At the HSE06 level, Hf on Al's site next to a vacancy of Al in wurtzite AlN [P63mc] (charge 0, spin 1, about Cs symmetry, nucleus: N with 3 Al at 1.87 to 1.89 Å, with the most spin, mean of 2 alike) shows a p-projected spin magnetization within the atom's PAW sphere of 0.524 electrons.